Compound & Theory & (ρλ)_avg over directions [10⁻¹⁶ Ω m²] \\
\hline
B2 YIr & r2SCAN+rVV10 & 22.16 \\